rhombohedral Cr2Ti3 [R-3m] | SevenNet-0 (machine-learned potential) (remark: doubtful: it relaxed to a cell whose proportions differ from the given one's by over 8%) | E_form -0.06 eV per atom
orthorhombic AlGa2PSb2 [Imm2] | DFT (PBEsol) | E_form -0.21 eV per atom
monoclinic ScGaLi2O4 [P2/m] | DFT (PBEsol) | E_form -2.51 eV per atom
trigonal Zn2MgSe3 [P3m1] | r2SCAN meta-GGA | E_form -1.04 eV per atom
CoSi2 [I4/mcm] | RPA@PBEsol (remark: doubtful: it includes the strain energy of another functional's geometry) | E_form -0.22 eV per atom; vs experiment: CoSi2 (Fm-3m): formation enthalpy -24.6 kcal/mol, or -0.356 eV/atom (298 K)
orthorhombic FeGe2 (iron digermanide) [Fmmm] | PET-OMat-S (machine-learned potential) | E_form -0.06 eV per atom
monoclinic InCu [C2/m] | HSE06 hybrid DFT (remark: doubtful: it includes the strain energy of another functional's geometry) | E_form 0.01 eV per atom
monoclinic Ga2AlAg3O6 [C2/m] | DFT (PBEsol) | E_form -1.53 eV per atom